crystal; system; functional; 193 nm transmittance as a wire-grid polarizer [%]
Magnéli phase V6O11; gap: HSE06, wavelength: 193, period: 100, width: 30, height: 250; Meep, on r²SCAN+rVV10; 12